DFT results

Crystal & Space group & Case & Theory & Remark & γ$_{surf}$ [J/m²] \\
\hline
TiNbMo$_{4}$ & Cmmm & (100) face, 8.9-Å-thick slab & r2SCAN+SOC & doubtful: it includes the strain energy of another functional's geometry & 2.75 \\